DFT results

CoTi (001) (Cmcm, no. 63), 4.0 Å thick film by DFT (PBEsol) → density of states within about 0.2 eV of the Fermi energy 1.044 states/eV per atom
AgPdSr2 (P4/mmm, no. 123), K_Sr defect, 1 out of 16 by r2SCAN+SOC (remark: doubtful: it includes the strain energy of another functional's geometry) → substitution energy E_sub 1.01 eV
InMgZn, slab cut parallel to the (11-20) plane, film thickness ~9 Å by DFT (PBEsol) (remark: doubtful) → density of states within about 0.2 eV of the Fermi energy 0.485 states/eV per atom
Ge2HfPTi2Zr3 (Amm2, no. 38) by LAK (remark: doubtful: it includes the strain energy of another functional's geometry) → energy of mixing ΔE_mix (reference states: Zr3Ti3Ge2P and Zr3Hf3Ge2P, both in space group P-62m) 8.955 meV/atom
WSnS4 (C2/m), sheet, 2 layers by SCAN+rVV10 → density of states within about 0.2 eV of the Fermi energy 0.266 states/eV per atom
HfSe2TaTe2 (P-1, no. 2), neutral Te_Se defect (next to 2 Hf and 1 Ta), vs. pure elements, 24 atoms/cell by PET-MAD-S 1.6 (machine-learned potential) (remark: doubtful: it includes the strain energy of another functional's geometry) → energy of formation 0.91 eV
Hf4N5Ti (100) (I4/m, no. 87), 14.1 Å thick film by PET-OMAD-S (machine-learned potential) → surface energy γ 1.99 J m-2
OSrY (P-1, no. 2) by HSE12s → density of states within about 0.4 eV of the Fermi energy 0.604 states/eV per atom
CaSbSc (P4/nmm, no. 129), neutral Xe_i defect, vs. pure elements, 24 atoms/cell by DFT (r2SCAN) → energy of formation 5.45 eV
Al4Ga4Mg5 (110) (I4/m, no. 87), 7.7 Å thick film by DFT-LDA → E_vac − E_F 3.99 eV
Co2Hf3Si4 (C2/m) by DFT (PBEsol) → enthalpy of formation -0.83 eV/atom
CaZnOS (P63mc), (11-20) surface, 9.3 Å film by DFT-LDA (remark: doubtful: it includes the strain energy of another functional's geometry) → surface energy γ 0.91 J m-2